First-principles data

Calculations on the reaction SiHCl2* → SiCl2* + H* (decomposition of an adsorbed fragment; the group's H moves to a surface Ge atom that is bonded to its site, and its Si atom bonds to a surface Ge atom that is bonded to its site) at neighbouring atoms of two dimers in one row (Ge-SiHCl2 and Ge-H) on otherwise adsorbate-free Ge(001)-(2×1) (surface cell area 2.56 nm²) with r2SCAN+rVV10 (remark: the reference surface relaxed to a lower form) yield a zero-point correction to the activation barrier of -0.07 eV and a zero-point vibrational contribution to the energy of reaction of -0.03 eV.
Calculations on the reaction N-H* + N-Si(NH2)3* → (N)2Si(NH2)2* + NH3 (condensation; following N-H* + SiCl4 → N-SiCl3* + HCl and then N-SiCl3* + NH3 → N-SiCl2(NH2)* + HCl and then N-SiCl2(NH2)* + NH3 → N-SiCl(NH2)2* + HCl and then N-SiCl(NH2)2* + NH3 → N-Si(NH2)3* + HCl; the grafted Si is bonded to one NH of the surface) on (0001)-oriented beta-Si3N4 with surface concentrations of 6.0 NH2/nm2 and 6.0 NH/nm2 (1.50 nm² surface cell) with r2SCAN+rVV10 yield a zero-point correction to the activation barrier of 0.00 eV and a zero-point correction to the reaction energy to the separated products of -0.07 eV.
With r2SCAN+rVV10, we obtain for the reaction HfCl4 → HfCl3* + Cl* (dissociative adsorption) on bare monoclinic WO3(001) (1.08 nm² cell) (remark: the saddle may be that of another motion) a ZPE correction to the activation barrier, relative to the adsorbed state of 0.00 eV and a ZPE correction to the apparent activation barrier, measured from the separated reactants of 0.03 eV.
Calculations on the reaction O-GeH3* + NH3 → O-GeH2(NH2)* + H2 (co-reactant's ligand exchange; following O-H* + Ge2H6 → O-GeH3* + GeH4; the grafted Ge is bonded to one O of the surface; GeH3 = germyl) on (101) surface of α-cristobalite SiO2 with 4.9 Q³ silanols per nm² (1.63 nm² surface cell) with r2SCAN+rVV10 yield a ZPE correction to the activation energy relative to the adsorbed state of -0.03 eV, a ZPE(TS) − ZPE(separated reactants) of 0.05 eV, a ZPE correction to E_ads (before reaction) of 0.08 eV and a zero-point energy correction to the reaction energy (separated reactants to separated products) of -0.12 eV.